Calculated properties

## La2RhPt3P4 in P-4m2, No. 115
r2SCAN results
mean net atomic charge of La from Bader analysis: 1.65 e
mean net atomic charge of Rh from Bader analysis: -0.29 e
mean net atomic charge of Pt from Bader analysis: -0.66 e
mean net atomic charge of P from Bader analysis: -0.26 e

## RbH2AsO3Se in Cm
r2SCAN with spin–orbit coupling results
spin-orbit-induced spin splitting in the valence band: 29 meV
valence-band spin-splitting coefficient α: 0.19 eV Å
energy separation of the spin-split conduction bands: 0.00 meV
k-linear conduction-band spin-splitting coefficient: 0.11 eV Å

## KCa(NH2)3 in P2_1/c, No. 14
r2SCAN results
C44: 10.0 GPa
C55: 12.5 GPa
C66: 8.4 GPa
C15: -2.5 GPa
C25: -0.4 GPa
C35: -6.8 GPa

## MgP4 in P2_1/c, No. 14
r2SCAN results
C11: 101 GPa
C12: 40.8 GPa
C13: 36.7 GPa
C22: 107 GPa
C23: 40.1 GPa
C33: 135 GPa

## Ca2MnAlSe5 in Cmc2_1, No. 36
r2SCAN results
PDOS(EF) of calcium 3d orbitals per eV per atom of Ca: 0.028
PDOS(EF) of manganese 3d orbitals per eV per atom of Mn: 0.35
PDOS(EF) of aluminum 3p orbitals per eV per atom of Al: 0.015
PDOS(EF) of selenium 4p orbitals per eV per atom of Se: 0.24

## Sr2RhSn8 in P4/mmm
r2SCAN results
N(EF): 0.24 per eV per atom

## vacancy-ordered double perovskite Cs2PtCl6
r2SCAN+rVV10 results
average Bader volume of Cs: 34.7 Å3
average Bader volume of Pt: 14.2 Å3
average Bader volume of Cl: 29.1 Å3

## MnCo3Ga2 in Cmmm, No. 65
r2SCAN results
closest Co–Ga contact distance: 2.43 Å
closest Mn–Co contact distance: 2.49 Å